Task: estimate the r2SCAN meta-GGA result for an O atom (neighbours Ga at 1.84 Å (which has 4 O), Ga at 1.88 Å (4 O), Zn at 1.99 Å (4 O); 2.56 Å from the defect) at an O vacancy holding one H (charge +1; as H on metal; the missing O was bonded to 1 In, 1 Ga and 1 Zn; nearest metals Zn at 1.9 Å, In at 2.1 Å, Ga at 2.7 Å, Zn at 3.4 Å and Zn at 3.4 Å) in low-density amorphous InGaZnO4 (5.53 g/cm³) (remark: such values missed their lab check; a learned potential made the glass; includes a lasting rearrangement of the glass).
Answer: quadrupole coupling C_Q of ¹⁷O 5.31 MHz and field-gradient asymmetry η 0.10